First-principles data

[harmonic transition-state theory on optB88-vdW//rev-vdW-DF2] loss of one H atom from adsorbed CHNH to the Ru(10-11) surface, leaving CNH* and H* (remark: the same calculation in rev-vdW-DF2 missed its lab check on barriers): decadic logarithm of the forward rate coefficient in s⁻¹ at 200 °C = 6.0, decadic logarithm of the forward rate coefficient in s⁻¹ at 300 °C = 7.3, decadic logarithm of the forward rate coefficient in s⁻¹ at 400 °C = 8.2, log10 of the reverse rate constant in s⁻¹ at 300 °C, per site at unit coverages = 6.1
[harmonic transition-state theory on optB88-vdW//rev-vdW-DF2] loss of one Cl atom from adsorbed BHCl2 to the Mo(110) surface, leaving BHCl* and Cl* (remark: the same calculation in rev-vdW-DF2 missed its lab check on barriers): decadic logarithm of the forward rate coefficient in s⁻¹ at 200 °C = 12.5, decadic logarithm of the forward rate coefficient in s⁻¹ at 300 °C = 12.6, decadic logarithm of the forward rate coefficient in s⁻¹ at 400 °C = 12.7, log10 of the reverse rate constant in s⁻¹ at 300 °C, per site at unit coverages = 3.6, log10 of the reactive sticking coefficient at 300 °C = 0.0